[BEEF-vdW] AcZn2VN4(100) surface in I-42m, 5.3 Å film: calculated band gap E_g = 0.54 eV
[DFT-r2SCAN] NbRhAs in Pnma: calculated band gap E_g = 0.00 eV
[DFT-PBEsol] La4Zn2In in R-3m: calculated band gap E_g = 0.00 eV
[DFT-HSE06] barium hafnium sulfide(001) surface in Pnma, 6.9 Å film (remark: doubtful: the cells may differ in a second way, such as a distortion that only some of them made, so their differences needn't come from the stated change): calculated band gap E_g = 2.75 eV
[HISS] AgCu2, (11-20) thin film, about 8 Å thick ({211} on the underlying cubic axes): calculated band gap E_g = 0.00 eV
[HISS] Cs2WO2F4 in C2/m, (010) surface, 9.2 Å film: calculated band gap E_g = 4.93 eV
[DFT-HSE06] LaYAgAl in P4mm: calculated band gap E_g = 0.00 eV
[DFT-PBEsol] Ru2CoCuAl4 in P4mm: calculated band gap E_g = 0.00 eV
[DFT-HSE06] PbGe3Si4C4Sn4 in C2: calculated band gap E_g = 0.58 eV
[DFT-PBEsol] CoNi2Au3Sn6(100) surface in C2/m, 19.0 Å film: calculated band gap E_g = 0.00 eV
[HSE12] MgPt5Pd2(100) surface in I4/mmm, 5.8 Å film: calculated band gap E_g = 0.00 eV
[DFT-PBEsol] PtPdTe2Se2 in Pc: calculated band gap E_g = 0.00 eV
[vdW-DF] NaO3 in Imm2: calculated band gap E_g = 0.00 eV
[DFT-PBEsol] Fe2Ir2Mn2AlGa in P-4m2: calculated band gap E_g = 0.00 eV
[PBEsol+DMFT] MgMnIn4Se7S in Cm: calculated band gap E_g = 0.00 eV
[rev-vdW-DF2] BiSbSeTe2 in R3m: calculated band gap E_g = 0.31 eV
[DFT-HSE06] Pt6SiGe in I-42m: calculated band gap E_g = 0.00 eV
[HISS] LiCl2(100) surface in P-1, 7.0 Å film: calculated band gap E_g = 5.22 eV
[DFT-HSE06] VPd, (001) thin film, about 12 Å thick: calculated band gap E_g = 0.00 eV
[DFT-PBEsol] SrMg2F6 in P-31m: calculated band gap E_g = 7.03 eV
[DFT-r2SCAN] Na5InS4(001) surface in P2_1/m, 15.6 Å film: calculated band gap E_g = 2.75 eV
[DFT-PBEsol] In4Ga3Te6Se in P-1: calculated band gap E_g = 0.00 eV
[DFT-HSE06] CrPd3Cu3 in P6_3/m (remark: not the ground state): calculated band gap E_g = 0.00 eV
[DFT-HSE06] Zr3Rh2AuAl3(10-10) surface in P-62m, 6.3 Å film: calculated band gap E_g = 0.00 eV
[r²SCAN+D3(BJ)] Ga4TeSeS2 in Pm, sheet, 2 layers: calculated band gap E_g = 1.68 eV
[HSE03] FeCo4Ni7(001) surface in P-1, 12.0 Å film: calculated band gap E_g = 0.00 eV
[DFT-HSE06] Ti6In2O in P-3m1, (10-10) surface, 15.2 Å film: calculated band gap E_g = 0.00 eV
[evGW@r²SCAN] NaZn2InS4 in Cm: calculated band gap E_g = 3.27 eV
[WC] NbW(010) surface in Cmmm, 11.3 Å film: calculated band gap E_g = 0.00 eV
[N12] Ag3BiSe4 in P-43m: calculated band gap E_g = 0.00 eV
[DFT-HSE06] Co4MnAlGa2 in P4/mmm: calculated band gap E_g = 0.00 eV
[DFT-HSE06] beta-HCoO2(10-10) surface, 5.8 Å film: calculated band gap E_g = 0.00 eV